Calculated properties

Zr3IBr7 [#156]
functional: HSE06
calculated bandgap in the monolayer limit: 1.52 eV